We ran rVV10 on tetragonal Ag2GaIn in P4/mmm (remark: doubtful: it relaxed to a cell whose proportions differ from the given one's by over 8%) and found that its density of electronic states g(E) within roughly 0.2 eV on either side of the Fermi level is 0.386 states/eV per atom and its mean Fermi velocity ⟨vF⟩ is 10.39 10⁵ m/s.
When NaIrSe2 in R3m is calculated with evGW0@r2SCAN, the calculated Eg is 1.34 eV.
When Ta5Rh in P4/mmm (+2% biaxial strain in the (001) plane) is calculated with DFT (LDA), the density of electronic states g(E) within roughly 0.2 eV on either side of the Fermi level is 0.820 states/eV per atom.
We ran AM05 on tetragonal AuZr7 in P4/mmm and found that its V/N is 21.0 Å³/atom.
When rhombohedral C2F6O6Se2Zn in R-3 is calculated with r2SCAN+D3(BJ), the V/N is 13.9 Å³/atom.
We ran DFT-PBEsol on Mg2CdTi3Ru3Ir3 in Imm2 and found that its V/N is 14.6 Å³/atom.
When LaNb2Ru3 in P4/mmm (+2.4% biaxial strain in the (100) plane) is calculated with DFT-HSE06 (remark: without LO-TO splitting), the highest Γ-point phonon frequency is 281 1/cm.
We ran PET-OMat-S (machine-learned potential) on trigonal Al2AsB2P3 in P3m1 (+3% shear strain between [0001] and [11-20]) (remark: without LO-TO splitting) and found that its highest Γ-point phonon frequency is 712 1/cm.